First-principles data

Compound & System & Method & Remark & Result \\
\hline
Ru(CH2CHCHCH2)(CO) adsorbed on Ru(0001) & - & optB88-vdW//rev-vdW-DF2 & the same calculation in rev-vdW-DF2 missed its lab check & formation energy ΔE$_{f}$ with respect to solid ruthenium and gaseous CH$_{4}$, H$_{2}$O and H$_{2}$ 4.32 eV \\
hydrogen interstitial near the heterointerface of an amorphous SiO$_{2}$ film on amorphous InGaZnO$_{4}$ & host a-InGaZnO$_{4}$, depth from interface 2: 4.0 Å, bonded neighbors: 1 O at q = +1, 1 Ga at q = -1, Fermi level: VBM of a-InGaZnO$_{4}$, reservoir: H$_{2}$ molecules & DFT-HSE06 & one site in one model; not checked against measurements & E$_{form}$(q = 0) 2.61 eV; E$_{form}$(q = -1) 4.19 eV \\
CHC(O)CC(C)O adsorbed on Mo(321) & - & optB88-vdW//rev-vdW-DF2 & the same calculation in rev-vdW-DF2 missed its lab check & formation energy E$_{f}$ with respect to gaseous CH$_{4}$, H$_{2}$O and H$_{2}$ 3.63 eV \\
CH$_{2}$ on the mixed nitrogen/titanium-terminated TiN (100) surface & - & r²SCAN+rVV10//rev-vdW-DF2 & the same calculation in rev-vdW-DF2 missed its lab check & formation energy (reference species: CH$_{4}$(g), H$_{2}$(g)) 1.99 eV \\
N_O in amorphous In-Zn oxide (In:Zn = 1:1) & n-type limit (E$_{F}$ at the CBM), ½N$_{2}$ and ½O$_{2}$ reservoirs, O site with pre-defect bonds Zn–O 1.92, 1.96, 2.04 Å and In–O 2.21 Å & DD-PBE0 & a learned potential made the glass; not checked against measurements, and a related check on crystals missed; one site in one model & E$_{form}$, charge state -1 4.03 eV \\
interstitial fluorine in amorphous indium gallium zinc oxide (In:Ga:Zn = 2:1:3) & at a site where it rests at charge -1 as a fluoride ion, with F bonded to Zn at 2.06 Å, In at 2.19 Å, Zn at 2.44 Å, In at 2.54 Å, Fermi level at the conduction band minimum, against ½F2 & HISS & a learned potential made the glass; not checked against measurements; one site in one model & E$_{form}$, charge state -1 -3.60 eV \\
CCHCHCHCC on the mixed aluminum/scandium-terminated Al$_{3}$Sc (111) surface & - & RPBE//rev-vdW-DF2 & the same calculation in rev-vdW-DF2 missed its lab check & formation energy (reference species: CH$_{4}$(g), H$_{2}$(g)) 9.48 eV \\
F on O's site in amorphous In-Ga-Zn oxide (In:Ga:Zn = 1:4:1) & at an O site originally bonded to Ga at 1.83 Å, Ga at 1.87 Å, Ga at 1.97 Å, Fermi level at the conduction band minimum, against ½F2 and ½O2 & HISS & a learned potential made the glass; not checked against measurements; one site in one model; the ion has left its site, so it's more like an interstitial near a neutral vacancy & E$_{form}$, charge state -1 0.62 eV \\
(O$_{2}$)_i in a-InGaZnO$_{4}$ (270 K/ps quench) & next to a void, where at charge 0 it settles as triplet-state O$_{2}$, both O atoms lacking metal bonds, Fermi level at the bottom of the conduction band, O$_{2}$ gas as the reference state & DD-PBE0 & a learned potential made the glass; not checked against measurements, and a related check on crystals missed; without dispersion; one site in one model & E$_{form}$, charge state 0 0.83 eV \\
cyclo[CH2CH2CH2CH2CH2CH] adsorbed on Al-terminated γ-TiAl(110) & - & r²SCAN+rVV10//rev-vdW-DF2 & the same calculation in rev-vdW-DF2 missed its lab check; the slab's lower magnetic state isn't used & formation energy (reference species: CH$_{4}$(g), H$_{2}$(g)) 4.84 eV \\
O vacancy near the interface of monoclinic-phase HfO$_{2}$(001) on an amorphous SiO$_{2}$ layer & 6.2 Å into the amorphous SiO2 from interface 1, at a site bonded to 2 Si, Fermi level at the VBM of monoclinic HfO2, against O2 molecules & HISS & one site in one model; not checked against measurements & E$_{form}$(q = +1) 3.56 eV; E$_{form}$(q = 0) 5.26 eV \\
CH$_{3}$C(N)NCH$_{2}$ on Cu(111) & - & optB88-vdW//rev-vdW-DF2 & the same calculation in rev-vdW-DF2 missed its lab check & formation energy E$_{f}$ with respect to gaseous CH$_{4}$, NH$_{3}$ and H$_{2}$ 4.42 eV \\